DFT results

compound; case; theory; remark; IR intensity per cell with the field normal to the surface [km/mol]
clean Si(111)-2×2 with adatoms; "band of the rock of CH3 bonded to Si (mixed with the wag of SiH2 bonded to C and Si; 2 modes per cell) at the reacting site after the step SiH3CH3(g) → SiH2CH3* + H* (at an adatom and the nearest rest atom (bare Si and bare Si)), 1.5 nm² cell"; r2SCAN+rVV10; "not checked against measurements; this method's intensities are noisy on Si and Ge, and weak ones by twofold or more; the product may have lower forms"; 76
GaN(0001) surface with 75% of the surface Ga sites terminated by OH and 25% by H2O; "band of the torsion of OH2 bonded to Ga (mixed with the bend of OH bonded to Ga; the highest in wavenumber of 3 such; one mode per cell), 1.0 nm² cell"; r2SCAN+rVV10; "not checked against measurements; the slab has an unscreened polarization field"; 0.0